Computed values

| Formula | Symmetry | System | Method | Mean density of states in a window of roughly ±0.4 eV centred on E$_F$ [states/eV per atom] |
|---|---|---|---|---|
| MoReS3Se | Cm | neutral S-on-Re antisite (next to 6 S), 24-atom cell | r²SCAN+D3(BJ) | 0.314 |
| Ba3LaAg4 | P4/mmm | neutral La interstitial, 32-atom cell | r²SCAN+rVV10 | 0.792 |